Computed values

| crystal | space group | functional | result |
|---|---|---|---|
| Bi2CrHf6 | P-62m, No. 189 | r²SCAN | bare plasma frequency ωpl 2.60 eV; root mean square (RMS) electron velocity on the Fermi surface 3.21 ×10⁵ m/s; ρλ 24.6 ×10⁻¹⁶ Ω m²; minimum plasma frequency 1.61 eV; highest plasma frequency ωp in any direction 3.89 eV; product of resistivity and electron mean free path along the most favourable axis 11.0 ×10⁻¹⁶ Ω m² |
| Ti6IrPd5 | Immm | r²SCAN | maximum sphere-projected spin moment 0.58 Bohr magnetons; min E(other magnetic orders) − min E(altermagnetic orders) -21 meV per magnetic atom |
| Fe5Mn | Cmmm, No. 65 | r²SCAN | real part ε1 of the complex permittivity for 633 nm light 0.02; imaginary part of the relative permittivity at 633 nm 15 |
| AuPd6Fe3 | P21/m, No. 11 | r²SCAN | average Bader volume of Fe 10.8 Å^3; average Bader volume of Pd 16.1 Å^3; average Bader volume of Au 17.6 Å^3 |
| K2CaInSb2 | Ibam | r²SCAN+rVV10 | density of states at the Fermi level with spin-orbit coupling 0.22 per eV per atom |
| WVB3 | Cmcm, No. 63 | r²SCAN | atomic volume 9 A^3/atom |
| V2MoB2 | P4/mbm | r²SCAN | ε2^inter(0.5 eV) 72; ε2^inter(0.75 eV) 50; ε2^inter(1 eV) 45; ε2^inter(1.25 eV) 35; ε2^inter(1.5 eV) 30; ε2^inter(2 eV) 25 |
| RhVNb2 | Ama2, No. 40 | r²SCAN | C44 137 GPa; C55 73.8 GPa; C66 74.1 GPa |
| NiC2N4H2 | Pnnm | r²SCAN shifted to the HSE06 gap | absorption threshold for vertical transitions at α = 1 μm⁻¹ 4.41 eV; theoretical excess of the optical onset over the energy gap 0.47 eV; absorption threshold for vertical transitions at α = 10 μm⁻¹ 4.46 eV; direct absorption coefficient at 589 nm 0.00 per μm; ideal solar cell efficiency for a 0.5 μm thick absorber with direct absorption only 0.0 % |
| MnAg2K3Br9 | P-3m1, No. 164 | r²SCAN+U+rVV10 | maximum sphere-projected spin moment 4.30 Bohr magnetons |
| SnSrO3 | C2/c, No. 15 | r²SCAN | electron effective mass in a direction tilted 3 degrees from the perpendicular to the ab plane 0.36 mₑ; b-axis electron effective mass 0.44 mₑ; electron effective mass me* at 3° from a 0.45 mₑ |
| CaGeP | P4/nmm, No. 129 | r²SCAN | spectral extent of optical hyperbolicity 0.71 eV; interband ε2 averaged over 800–2500 nm 1.8 |
| BaIn2Sb | P4mm | r²SCAN+rVV10 | Vzz at the Ba nucleus 1.19 ×10²¹ V/m²; quadrupole asymmetry parameter for barium 0.00; magnitude of e²qQ/h at the Ba site 6.77 MHz; highest NQR transition frequency for Ba 3.39 MHz; Vzz at the In nucleus 5.33 ×10²¹ V/m²; quadrupole asymmetry parameter for indium 0.01 |
| AgTiHf2C | P4/mmm, No. 123 | r²SCAN | electronic density of states at the Fermi level N(EF) 0.40 per eV per atom |
| W2V3Cr3Li4O16 | P1, No. 1 | r²SCAN+U | atomic volume 10 A^3/atom |
| Co7Mg4As6 | Im-3m, No. 229 | r²SCAN | Vzz at the Mg nucleus 2.53 ×10²¹ V/m²; quadrupole asymmetry parameter for magnesium 0.02; magnitude of e²qQ/h at the Mg site 12.2 MHz; highest NQR transition frequency for Mg 3.66 MHz; Vzz at the As nucleus 1.40 ×10²¹ V/m²; quadrupole asymmetry parameter for arsenic 0.85 |
| NiBaTeO6 | P312, No. 149 | r²SCAN+U | bulk modulus 106 GPa |
| Rb3Sc2UTe6 | C2/m | r²SCAN+rVV10 | CBM effective mass 0.61 mₑ |
| W3HfRb2O12 | R-3m, No. 166 | r²SCAN | formation enthalpy -2.6 eV per atom |
| Ba2NpF8 | C2/m | r²SCAN shifted to the HSE06 gap | n(0) 1.58; high-frequency dielectric constant 2.49; real refractive index (589 nm) 1.59; birefringence in the long-wavelength limit 0.013; birefringence at a wavelength of 589 nm 0.013; Abbe value 82 |
| Al3PdLa2 | R-3m, No. 166 | r²SCAN | minimum palladium–aluminum bond distance d_min 2.81 Å; minimum lanthanum–aluminum bond distance d_min 3.31 Å |
| Pd2MgY | P4/mmm, No. 123 | r²SCAN | average Y Bader charge 1.64 e; average Mg Bader charge 1.56 e; average Pd Bader charge -1.60 e |
| ZrMgAc2O6 | P21/c, No. 14 | r²SCAN+SOC | SOC-induced valence-band spin splitting 0.00 meV; valence-band spin-splitting coefficient α 0.00 eV Å; spin splitting of the conduction band 0.00 meV; conduction-band spin-splitting coefficient α 0.00 eV Å |
| Ga3ZnNi4La2 | P-4m2, No. 115 | r²SCAN | atomic volume 17 A^3/atom |